Computed values

bare Cu(111) surface, reaction [C5H4N]* + Ru(chd)(CO)3 → [C5H4N]Ru(chd)(CO)2* + CO (Ru(chd)(CO)3 = tricarbonyl(1,3-cyclohexadiene)ruthenium) at a full inhibitor layer of pyridine (bound by pyridine → C5H4N* + ½ H2; 4.7 per nm²), 1.48 nm² supercell; optB88-vdW//r2SCAN+rVV10 (remark: not checked against measurements; a surface atom is drawn up, over an unknown barrier; from a constrained structure, not a true saddle); transition-state energy (relative to the separated reactants): 2.48 eV; activation barrier (from the adsorbed state): 3.06 eV
0.50 ML O/W(110) in the (2×1) phase (3-fold hollow sites), reaction Hf(NMe2)4 → C8H23HfN4* + H* (by C-H scission, on the surface's metal atoms; Hf(NMe2)4 = tetrakis(dimethylamido)hafnium) at a full inhibitor layer of butanethiol (bound by BuSH → C4H9S* + ½ H2; 5.3 per nm²), 1.70 nm² supercell; optB88-vdW//r2SCAN+rVV10 (remark: not checked against measurements; from a constrained structure, not a true saddle); transition-state energy (relative to the separated reactants): 3.10 eV; activation barrier (from the adsorbed state): 3.93 eV; shift of the transition-state energy by the inhibitor (inhibited less uninhibited surface, each at its best site): 5.27 eV
clean TiN(100), reaction [C4H11Si]* + Ru(tmm)(CO)3 → [C4H11Si]Ru(tmm)(CO)2* + CO (Ru(tmm)(CO)3 = tricarbonyl(trimethylenemethane)ruthenium) at a full inhibitor layer of butylsilane (bound by SiH3(nBu) → SiC4H11* + ½ H2; 5.6 per nm²), 1.78 nm² supercell; r2SCAN+rVV10 (remark: not checked against measurements; from a constrained structure, not a true saddle; other bonds change too); transition-state energy (relative to the separated reactants): 6.42 eV
a-HfO2 slab with 6.7 surface OH per nm², reaction O-[C3H9Si]* + InMe3 → O-InMe2* + [C3H9Si]Me (InMe3 = trimethylindium) at a full inhibitor layer of (dimethylamino)trimethylsilane (bound by SiMe3(NMe2) + H* → SiC3H9* + C2H7N; 2.5 per nm²), less one molecule per cell,, 1.19 nm² supercell; optB88-vdW//r2SCAN+rVV10 (remark: not checked against measurements; one patch of a glass that a learned potential made); transition-state energy (relative to the separated reactants): 1.18 eV; activation barrier (from the adsorbed state): 2.40 eV; reaction energy (from the separated reactants to the adsorbed products): -0.38 eV; reaction energy (from the separated reactants to the separated products): 0.22 eV
0.25 ML O(hcp)/Ru(0001) in the (2×2) phase, reaction HfCl4 → HfCl3* + Cl* at a full inhibitor layer of aniline (bound by aniline → C6H6N* + ½ H2; 4.0 per nm²), 1.76 nm² supercell; rev-vdW-DF2//r2SCAN+rVV10 (remark: not checked against measurements; an inhibitor lifts off the surface, over an unknown barrier; includes a rearrangement of the surface; the inhibitors move aside, over an unknown barrier; the top may be a constrained point on the way into the layer); transition-state energy (relative to the separated reactants): 0.67 eV; shift of the transition-state energy by the inhibitor (inhibited less uninhibited surface, each at its best site): 2.57 eV
a-SiO2 slab with 4.1 surface OH per nm², reaction O-[C3H9Si]* + Mo(MeCp)(CO)2(NO) → O-Mo(CO)2(NO)* + [C3H9Si]MeCp (Mo(MeCp)(CO)2(NO) = dicarbonyl(methylcyclopentadienyl)(nitrosyl)molybdenum) at a full inhibitor layer of (dimethylamino)trimethylsilane (bound by SiMe3(NMe2) + H* → SiC3H9* + C2H7N; 2.8 per nm²), 1.45 nm² supercell; rev-vdW-DF2//r2SCAN+rVV10 (remark: not checked against measurements; from a constrained structure, not a true saddle; one patch of a glass that a learned potential made; the slab has a lower form); transition-state energy (relative to the separated reactants): 3.73 eV; activation barrier (from the adsorbed state): 4.23 eV